DFT results

Pt$_2$Ag$_5$ (C2/m, monoclinic)
functional: DFT (PBEsol)
remark: without LO-TO splitting
highest optical phonon frequency at Γ: 177 1/cm

SrAsH (P2$_1$/m, monoclinic), -0.8% equibiaxial strain in (010)
functional: hybrid DFT (HSE06)
volume per atom: 22.2 Å^3/atom

La3FeSb (P4mm)
functional: AM05
E$_f$: -0.46 eV atom⁻¹

CuAu-ordered AgInS$_2$
functional: AFQMC
cohesion energy: 3.432 eV atom⁻¹

Ca$_2$LaC$_2$ (R-3m, rhombohedral)
functional: rVV10
E$_f$: 0.28 eV atom⁻¹

AlB$_2$N$_2$P (I-4m2, tetragonal), -3% strain applied along the [110] axis
functional: sX-LDA
computed electronic band gap: 1.59 eV

TiNbAl$_6$ (C2/m, monoclinic)
functional: TM
remark: doubtful: it includes the strain energy of another functional's geometry
E$_f$: -0.43 eV atom⁻¹

V$_2$MnIr$_2$Ru (I4mm, tetragonal)
functional: WC
magnetization M: 0.62 μ_B/atom